According to ωB97M-V//ωB97X-D3(BJ), the gas-phase dissociative ionization e⁻ + SnH3(NMe2) → SnH3⁺ + NMe2 + 2 e⁻ (remark: not checked against measurements) has a thermodynamic energy threshold E_thr at 0 K of 10.08 eV.

At the CCSD(T)//ωB97X-D3(BJ) level, the gas-phase ion-pair formation e⁻ + ZnPh → Zn⁺ + Ph⁻ + e⁻ (remark: not checked against measurements) shows a thermodynamic energy threshold E_thr at 0 K of 9.46 eV.

According to CCSD(T)//ωB97X-D3(BJ), the reaction BHFCl(g) + e⁻ → BFCl⁺(g) + H(g) + 2e⁻ (remark: not checked against measurements) has a thermodynamic energy threshold E_thr at 0 K of 12.39 eV.

According to r2SCAN-D4//ωB97X-D3(BJ), the gas-phase ion-pair dissociation e⁻ + SO2(OH) → SO(OH)⁺ + O⁻ + e⁻ (remark: not checked against measurements) has a thermodynamic energy threshold E_thr at 0 K of 11.43 eV.

At the B2GP-PLYP-D3(BJ)//ωB97X-D3(BJ) level, the gas-phase dissociative electron attachment e⁻ + Al(OiPr)3 → Al(OiPr)2 + OiPr⁻ (remark: not checked against measurements) shows a thermodynamic energy threshold E_thr at 0 K of 3.26 eV.

According to r2SCAN-D4//ωB97X-D3(BJ), dissociative ionization of gaseous WO(OH) by electron impact to give WO + OH⁺ + 2 e⁻ (remark: not checked against measurements; a ground state's spin is unsure) has a thermodynamic energy threshold E_thr at 0 K of 18.24 eV.

At the B2GP-PLYP-D3(BJ)//ωB97X-D3(BJ) level, the gas-phase dissociative ionization e⁻ + SiH3CH2SiH2Me → SiH2Me + CH2SiH3⁺ (rearranged) + 2 e⁻ (parent molecule: 1,3-disilabutane) (remark: not checked against measurements) shows a thermodynamic energy threshold E_thr at 0 K of 10.65 eV.

According to PBE0-D3(BJ)//ωB97X-D3(BJ), dissociative ionization of gaseous AlF3(C2H4) into AlF2(C2H4) + F⁺ + 2 e⁻ by electron impact (remark: not checked against measurements) has a thermodynamic energy threshold E_thr at 0 K of 23.35 eV.

According to ωB97M-V//ωB97X-D3(BJ), the gas-phase ion-pair formation e⁻ + IrF3(OH) → IrF2(OH)⁺ + F⁻ + e⁻ (remark: not checked against measurements) has a thermodynamic energy threshold E_thr at 0 K of 10.23 eV.

At the PBE0-D3(BJ)//ωB97X-D3(BJ) level, the gas-phase dissociative ionization e⁻ + ZrCl3(Me-amd) → ZrCl3 + Me-amd⁺ (rearranged) + 2 e⁻ (Me-amd: N,N'-dimethylacetamidinato) (remark: not checked against measurements) shows a thermodynamic energy threshold E_thr at 0 K of 12.83 eV.

At the r2SCAN-D4//ωB97X-D3(BJ) level, electron-impact ion-pair formation from gas-phase GeF2(OH) yielding GeF2⁺ and OH⁻ (remark: not checked against measurements) shows a thermodynamic energy threshold E_thr at 0 K of 11.81 eV.

According to B2GP-PLYP-D3(BJ)//ωB97X-D3(BJ), the gas-phase dissociative electron attachment e⁻ + Ir(acac)(cod) → Ir(acac)⁻ + cod (acac: acetylacetonato, cod: 1,5-cyclooctadiene) (remark: not checked against measurements; a ground state's spin is unsure) has a thermodynamic energy threshold E_thr at 0 K of 4.85 eV.

At the B2GP-PLYP-D3(BJ)//ωB97X-D3(BJ) level, the gas-phase dissociative electron attachment e⁻ + Pt(CO)2(NCMe) → Pt(CO)(NCMe)⁻ + CO (NCMe: acetonitrile) (remark: not checked against measurements) shows a thermodynamic energy threshold E_thr at 0 K of 0.24 eV.

According to r2SCAN-D4//ωB97X-D3(BJ), the gas-phase dissociative ionization e⁻ + SnHEt2 → SnHEt + C2H5⁺ + 2 e⁻ (remark: not checked against measurements) has a thermodynamic energy threshold E_thr at 0 K of 9.77 eV.

According to PBE0-D3(BJ)//ωB97X-D3(BJ), the gas-phase dissociative electron attachment e⁻ + GeMe2(CF3) → GeMe(CF3) + CH3⁻ (remark: not checked against measurements) has a thermodynamic energy threshold E_thr at 0 K of 2.19 eV.

At the ωB97M-V//ωB97X-D3(BJ) level, the gas-phase dissociative ionization e⁻ + SiEt2Cl → SiEtCl + C2H5⁺ + 2 e⁻ (remark: not checked against measurements) shows a thermodynamic energy threshold E_thr at 0 K of 10.10 eV.

At the CCSD(T)//ωB97X-D3(BJ) level, the gas-phase dissociative ionization e⁻ + SiMe2Cl2 → SiMe2Cl⁺ + Cl + 2 e⁻ (remark: not checked against measurements) shows a thermodynamic energy threshold E_thr at 0 K of 11.66 eV.

According to CCSD(T)//ωB97X-D3(BJ), dissociative ionization of gaseous SiHF2Cl into SiHFCl + F⁺ + 2 e⁻ by electron impact (remark: not checked against measurements) has a thermodynamic energy threshold E_thr at 0 K of 24.21 eV.

According to PBE0-D3(BJ)//ωB97X-D3(BJ), dissociative ionization of gaseous AcOH into CH2C(O)OH + H⁺ + 2 e⁻ by electron impact (parent molecule: acetic acid) has a thermodynamic energy threshold E_thr at 0 K of 17.68 eV.

According to PBE0-D3(BJ)//ωB97X-D3(BJ), the gas-phase reaction e + RuS → S⁺ + Ru + 2e (remark: not checked against measurements; an atom's spin-orbit lowering may be too small) has a thermodynamic energy threshold E_thr at 0 K of 14.41 eV.

According to ωB97M-V//ωB97X-D3(BJ), the gas-phase dissociative electron attachment e⁻ + CuCl(NCMe) → Cu(NCMe) + Cl⁻ (NCMe: acetonitrile) (remark: not checked against measurements) has a thermodynamic energy threshold E_thr at 0 K of 1.53 eV.

At the ωB97M-V//ωB97X-D3(BJ) level, the gas-phase ion-pair formation e⁻ + AlMe2(NHMe) → AlMe2⁻ + NHMe⁺ (rearranged) + e⁻ (remark: not checked against measurements) shows a thermodynamic energy threshold E_thr at 0 K of 9.44 eV.

According to r2SCAN-D4//ωB97X-D3(BJ), the gas-phase reaction e + LuI → I⁺ + Lu + 2e (remark: not checked against measurements; includes a large, rough spin-orbit shift; an atom's spin-orbit lowering may be too small) has a thermodynamic energy threshold E_thr at 0 K of 14.22 eV.

According to CCSD(T)//ωB97X-D3(BJ), dissociative ionization of gaseous IrFCl3 into IrCl3 + F⁺ + 2 e⁻ by electron impact (remark: not checked against measurements) has a thermodynamic energy threshold E_thr at 0 K of 20.42 eV.

At the ωB97M-V//ωB97X-D3(BJ) level, gas-phase negative ion formation via e⁻ + CoCl2(NH3) → CoCl(NH3)⁻ + Cl (remark: not checked against measurements; a ground state's spin is unsure) shows a thermodynamic energy threshold E_thr at 0 K of 3.39 eV.

According to r2SCAN-D4//ωB97X-D3(BJ), the gas-phase ion-pair dissociation e⁻ + AlF2 → AlF⁺ + F⁻ + e⁻ (remark: not checked against measurements) has a thermodynamic energy threshold E_thr at 0 K of 10.92 eV.

According to r2SCAN-D4//ωB97X-D3(BJ), the gas-phase ion-pair formation e⁻ + SiCl3(NSi2H6) → SiCl2(NSi2H6)⁺ + Cl⁻ + e⁻ (remark: not checked against measurements) has a thermodynamic energy threshold E_thr at 0 K of 8.08 eV.

According to PBE0-D3(BJ)//ωB97X-D3(BJ), gas-phase negative ion formation via e⁻ + C2F3Br → CF2CBr⁻ + F (parent molecule: bromotrifluoroethylene) (remark: not checked against measurements) has a thermodynamic energy threshold E_thr at 0 K of 2.56 eV.

According to ωB97M-V//ωB97X-D3(BJ), dissociative ionization of gaseous IrH(PF3) into Ir(PF3) + H⁺ + 2 e⁻ by electron impact (remark: not checked against measurements; includes a large, rough spin-orbit shift) has a thermodynamic energy threshold E_thr at 0 K of 16.10 eV.

According to ωB97M-V//ωB97X-D3(BJ), the gas-phase ion-pair formation e⁻ + Ga(OAc) → Ga⁺ + OAc⁻ + e⁻ (remark: not checked against measurements) has a thermodynamic energy threshold E_thr at 0 K of 7.44 eV.

At the CCSD(T)//ωB97X-D3(BJ) level, gas-phase dissociative attachment (e + CoCl(NH2) → NH2 + CoCl⁻) (remark: not checked against measurements) shows a thermodynamic energy threshold E_thr at 0 K of 2.03 eV.

At the r2SCAN-D4//ωB97X-D3(BJ) level, the gas-phase dissociative electron attachment e⁻ + AlHMeCl → AlMeCl⁻ + H (remark: not checked against measurements) shows a thermodynamic energy threshold E_thr at 0 K of 2.08 eV.